First-principles data

crystal, symmetry, case, theory, result, experiment
(110)-oriented NbC surface, F-43m, 8.6 Å slab, rev-vdW-DF2, calculated electronic band gap 0.00 eV, "bulk NbC (phase not stated): band gap 0 eV (a metal, no gap)"
CdCl2, R-3m, -, r2SCAN+D3(BJ), lattice parameter a 3.842 angstrom; lattice constant c 17.38 angstrom; D_calc 4.111 g/cm3; average nearest-neighbour interatomic distance 2.642 angstrom; mean spacing of neighbouring layers 5.792 angstrom, "a = 3.846 Å (CdCl2 type), density 4.047 g/cm³ (C19)"
Ga4AlP5, I-4, -, r2SCAN meta-GGA, calculated electronic band gap 1.97 eV, -
rocksalt CaTe, Fm-3m, -, DFT (PBEsol), highest Γ-point phonon frequency of the simulation cell 172.3 cm^-1, -